DFT results

Compound; Space group; Case; Theory; Remark; Result
the aqueous oxidation of the Si-Si bond of SiH2-Si on an edge of a ten-atom cage cut from silicon and capped with H, as on a (100) face (a cluster model of silicon) by H2O2; -; 3 further explicit waters, etchant at 1 mol/L, multistep oxidation; r²SCAN-D4/SMD//B3LYP-D4; "this method missed its lab check; in ωB97M-V/SMD it lies below a neighboring minimum, so is no barrier from that side"; Gibbs energy change at 25 °C on going from the separated reactants to transition state 1 (Si-O formation accompanied by 2 H transfers) 85.6 kJ/mol
CH2CHCHCH adsorbed on Rh(111); -; -; optB88-vdW//rev-vdW-DF2; the same calculation in rev-vdW-DF2 missed its lab check; formation energy w.r.t. CH4(g) + H2(g) 2.92 eV
clean amorphous InGaZnO4 surface after O-to-S exchange at 1.7 sites per nm²; -; 1.16 nm² supercell; r²SCAN+rVV10; "from a provisional projection; one patch of a glass that a learned potential made"; "mean ICOHP for S-Ga pairs where the added S binds to 2 Ga -6.35 eV; mean S-Ga bond order (ICOBI) for added S bonded to 2 Ga 0.97"
K in place of Pb at the head-to-tail 90° domain wall on (101) in tetragonal PbTiO3; -; charge -1, defect at (0, 0, 0) of the non-polar parent's cell, one defect per 89 Å² of wall; r²SCAN+rVV10; "not checked against measurements; the periodic cell distorts the wall's potential step; uncorrected for its images' field, which can attract the wall"; "defect–wall interaction energy, with attraction counted as positive 0.083 eV; absolute value of the defect energy difference between the two domains 0.000 eV"
halite-structured GaN with a cation-site Zn occupancy of 4.17% and an anion-site O occupancy of 4.17%; -; fully relaxed, single Ga46Zn2N46O2 SQS; r²SCAN+rVV10; not checked against measurements; unit-cell dimension a 4.214 Å
mixed OH- and H-terminated Si(100)-(2×1), one of each on every dimer, OH all on one side of the dimer row; -; reaction O-H* + SiH2(NEt2)2 → O-SiH2(NEt2)* + HNEt2 (first ligand exchange), 1.18 nm² supercell; r²SCAN+rVV10; not checked against measurements; "adsorption energy before reaction, E(adsorbed) − E(separated) -0.82 eV; reaction energy ΔE, separated reactants → separated products -0.87 eV; E(separated products, best site found) − E(separated reactants) -1.09 eV; reaction energy from separated reactants to adsorbed products, before desorption -1.34 eV; E_des (product) 0.48 eV"
gas-phase reaction GaMe2(nBu) → GaHMe2 + C4H8; -; C4H8: 1-butene; ωB97M-V//PBE0-D3(BJ); not checked against measurements; "reaction enthalpy at 298 K 105.2 kJ/mol; ΔG_rxn at 298 K and 1 bar 55 kJ/mol; ΔG_rxn at 500 K and 1 bar 19 kJ/mol; ΔG_rxn at 700 K and 1 bar -17 kJ/mol"
indium phosphide; F-43m, #216; under (110)[1-10] shear, all other stress components relaxed; PBEsol; "not checked against measurements; another distortion may set in much earlier"; engineering shear strain γm corresponding to the stress maximum 35 %
hexagonal SiC (4H, P6₃mc) with 1.0×10²¹ Al atoms/cm³ occupying 2.08% of the Si positions; -; periodic array of neutral dopants, site beside 4 C (hexagonal), at the undoped r2SCAN lattice, site symmetry 3m; r²SCAN; "the same calculation in HSE06 missed its lab check; another form is close in energy, and other methods may prefer it"; spin-orbit-induced change in the Drude effective mass of the dopant-free host with the same number of holes in rigid bands 0.0 %
Ag6 cluster adsorbed on monolayer WSe2; -; most stable configuration found, no reaction with the surface; PBEsol; the same calculation in r2SCAN+rVV10 missed its lab check; "Eb/n relative to isolated adatoms (positive = attractive) 1.21 eV; formation energy per atom relative to the bulk metal 1.19 eV; Eb/n relative to isolated gas-phase atoms (positive = bound) 1.90 eV; fragmentation energy into adsorbed clusters of 4 and 2 atoms 2.24 eV; fragmentation energy into adsorbed clusters of 3 and 3 atoms 2.60 eV"
amorphous SiO2 surface with an OH density of 4.1 nm⁻²; -; reaction O-H* + SiH2(NEt2)2 → O-SiH(NEt2)2* + H2 (SiH2(NEt2)2 = bis(diethylamino)silane), in-plane cell area 1.45 nm², pressure of the gas 10 Pa; transition-state theory on ωB97M-V//r²SCAN+rVV10; "r2SCAN+rVV10 missed its lab check on sticking probabilities; one patch of a glass that a learned potential made; the adsorbed and transition states count from slightly different forms of the surface; the slab has a lower form; with estimated vibrations"; "log10 of the net turnover frequency in s⁻¹ at 150 °C, neglecting competing reactions -8.9; log10 of the net turnover frequency in s⁻¹ at 250 °C, neglecting competing reactions -8.0; log10 of the net turnover frequency in s⁻¹ at 350 °C, neglecting competing reactions -7.4; log10 of the net turnover frequency in s⁻¹ at 450 °C, neglecting competing reactions -6.9"
corundum (alumina); -; Al-site K (K_Al), growth conditions chosen to minimise the dopant's formation energy, chemical potentials of -2.77 eV (K) and -6.62 eV (Al) referenced to the elements; r²SCAN with HSE06 band edges; "not converged with the cell's size; not checked against measurements"; "formation energy at the VBM for charge state -2 12.33 eV; formation energy ΔEf with the Fermi level at the center of the bandgap 4.22 eV"
polar orthorhombic ZrO2 with Sn substituting for 12.5% of the cations; -; zero stress, one Zr28Sn4O64 SQS supercell, coherent switching, oxygen moving across the cation planes, Pbcm pathway; PBEsol; not checked against measurements; "ΔEsw (switching barrier) 134.3 meV per formula unit; ΔE between final and initial polarization states, E_final − E_initial, with dopants kept on their original sites 0.3 meV per formula unit; c-axis spontaneous polarization, half the polarization change on switching 70.8 μC/cm²"
polar Pca2₁ phase of ZrO2 with 6.25 cat.% Ca and 6.25 cat.% W; -; stress-free, one Zr28Ca2W2O64 SQS, monodomain, 1 = long axis, 3 = polarization direction with fluorite as the nonpolar reference; LDA; not checked against measurements; "stiffness coefficient C11 372 GPa; stiffness coefficient C22 372 GPa; stiffness coefficient C33 353 GPa; stiffness coefficient C23 128 GPa; stiffness coefficient C13 122 GPa; stiffness coefficient C12 153 GPa"
gas-phase reaction Si(NMe2)3(OiPr) → Si(NMe2)2(OiPr) + NMe2; -; -; PBE0-D3(BJ); not checked against measurements; "bond dissociation enthalpy (BDE) at 298 K 396.7 kJ/mol; ΔS_rxn at 298 K and 1 bar 212 J/(mol K)"
H_i near the SiO2/Si0.75Ge0.25(001) interface, Si0.75Ge0.25 strained to Si; -; d = 5.4 Å from interface 1 into a-SiO2, bonding: 1 O (q = +1), 1 Si (q = -1); TASK; "one site in one model; its depth differs with its charge; the same calculation in HSE06 missed its lab check"; defect effective U parameter centered on charge state 0 -0.18 eV
gaseous Pd(allyl)2⁻; -; doublet, anion of: bis(allyl)palladium; ωB97X-D3(BJ); the ion is at best metastable; "length of the shortest bond between central Pd and ligand C 2.135 Å; longest Pd–C distance from the central atom to a ligand 2.743 Å; allyl-Pd-allyl angle 166 degrees"
Ni2HfSb; P63/mmc, #194; r2SCAN-relaxed structure; r²SCAN; -; Fermi velocity averaged over the Fermi surface 3.54 ×10⁵ m/s
SnF4 (001) surface; -; reaction Sn* + 4 F* + Si(CH3)3(OCH3)(g) → Sn vacancy + SnF3(OCH3)(g) + SiF(CH3)3(g) at a top Sn atom (originally bonded to 6 F), 1.65 nm² supercell; r²SCAN+rVV10; this method missed its lab check on which materials etch; overall ΔE per removed atom 4.24 eV
freestanding ZrO2 membrane with (-111) faces and 6 cation layers, derived from the monoclinic P21/c polymorph; -; bare, doped with 1 Ge for Zr per 44 Å² cell, dopants in the second cation layer; PBEsol on r²SCAN+rVV10 geometries; not checked against measurements; "ΔE_sol(Ge) (rutile GeO2 in, monoclinic ZrO2 out) 0.971 eV per Ge; ΔE_vac(doped) − ΔE_vac(undoped) with ΔE_vac taken as dopant-side face minus far face -0.07 eV"
gaseous AsMe2(NCO); -; name: (isocyanato)dimethylarsine; binary-encounter-Bethe (BEB) theory on Hartree-Fock orbitals with an ωB97M-V threshold; not checked against measurements; "ionization rate constant Kiz for Maxwellian electrons at Te = 2 eV 3.2e-16 m³/s; ionization rate constant Kiz for Maxwellian electrons at Te = 3 eV 2.4e-15 m³/s; ionization rate constant Kiz for Maxwellian electrons at Te = 5 eV 1.6e-14 m³/s; ionization rate constant Kiz for Maxwellian electrons at Te = 10 eV 8.5e-14 m³/s"
Ru; P63/mmc; Ir on Ru's site at the top of the slip by 1/3[1-100] on (0001); RPBE on r²SCAN geometries; "not checked against measurements; the reference site may not be converged"; E_seg at the site nearest the fault plane, negative for binding -0.065 eV
monoclinic ZrO2; P21/c; interstitial F next to interstitial H, charge -1, spin 1/2, about C1 symmetry, nucleus: Zr with 7 O at 2.08 to 2.27 Å, 3.24 Å from the atom with the most spin; PBEsol on HSE06 geometries; "not checked against measurements; this charge is never the stable one"; ⁹¹Zr quadrupole coupling constant CQ -16.4 MHz
cubic niobium carbide; -; single-crystalline, (110) top surface, in-plane current with I ⟂ [1-10], specularity parameter p = 0 at all surfaces; r²SCAN + a Boltzmann size-effect model; "not checked against measurements; its bulk resistivity comes from a calculation that missed its lab check"; "ρ_film (5 nm, 295 K) 29.2 μΩ·cm; ρ_film (10 nm, 295 K) 26.8 μΩ·cm; ρ_film (20 nm, 295 K) 25.7 μΩ·cm"
AlN constrained to the flat-layered hexagonal structure with Sc (16.7% of total cations) segregated to every second cation layer along [0001]; -; fully relaxed Al40Sc8N48 supercell; r²SCAN; not checked against measurements; energy relative to the wurtzite phase 162.6 meV per formula unit
the gas-phase reaction BMe2(Me-amd) → BMe(Me-amd) + Me; -; Me-amd: N,N'-dimethylacetamidinato; a collision-limit estimate on ωB97M-V//PBE0-D3(BJ); not checked against measurements; "log₁₀ of the upper-bound high-pressure-limit rate coefficient in s⁻¹ at 200 °C -18.5; log₁₀ of the upper-bound high-pressure-limit rate coefficient in s⁻¹ at 300 °C -12.0; log₁₀ of the upper-bound high-pressure-limit rate coefficient in s⁻¹ at 400 °C -7.4"
hydroxylated bixbyite In2O3(111), with 3.4 bridging OH per nm²; -; "band of the bend of OH bonded to three In (the lower in wavenumber of 2 such; 3 modes per cell) at the reacting site after the step O-H* + HfCl4 → O-HfCl3* + HCl, 1.8 nm² cell"; r²SCAN+rVV10; "such values missed their lab check in r2SCAN+rVV10; the product may have lower forms"; "position of the band's lowest-lying mode in the harmonic approximation 720 1/cm; highest harmonic frequency in the band 771 1/cm"
gas-phase dissociative ionization e⁻ + SbH2(OMe) → SbH2 + OCH3⁺ (rearranged) + 2 e⁻; -; -; ωB97M-V//ωB97X-D3(BJ); not checked against measurements; thermodynamic energy threshold E_thr at 0 K 9.83 eV
Mo(N(CH3)2)4 adsorbed on Mo(110) precovered with 9.1 C per nm²; -; 1.75 nm² cell; rev-vdW-DF2; "the surface itself rearranges; the layer rearranges into a lower form than its reference; it may split as it lands; the layer has a lower arrangement that the search missed; may include a further rebuilding of the surface"; "net adsorbate charge (Bader partitioning of the electron density) -0.25 e; adsorption-induced work function change -1.35 eV; harmonic ν_max of the adsorbate 3107 1/cm"
amorphous multicomponent oxide with In, Ga and Zn cations in a mole ratio of 4:2:3; -; O atom (bonded to 1 In, 1 Ga and 1 Zn at 1.85 to 2.18 Å), defect-free, melt-quenched sample 4; r²SCAN; "such values missed their lab check; a learned potential made the glass"; "C_Q(¹⁷O) 4.75 MHz; electric-field-gradient (EFG) asymmetry η 0.79"
HfO2/SiO2 on Si0.75Ge0.25(001) strained to Si; -; "Si atom (bonded to 1 H at 1.48 Å, 1 O at 1.66 Å, 1 Si at 2.32 Å and 1 Ge at 2.34 Å; 0.6 Å into the Si0.75Ge0.25 from the Si0.75Ge0.25/SiO2 interface at the channel's upper face) in a stack"; r²SCAN ΔSCF on HSE06 geometries; "atoms' shifts narrowly missed their lab check; one small model of the interface; the alloy is an ordered stand-in; the frozen core made Si's shifts 12% too large in test molecules"; ΔBE(Si 2p) vs. the Si0.75Ge0.25 interior mean 1.00 eV
the reaction OH* → H* + O* on Al/Rh-terminated RhAl(110); -; -; optB88-vdW//rev-vdW-DF2; not checked against measurements; reaction energy at infinite separation of the adsorbed species -0.40 eV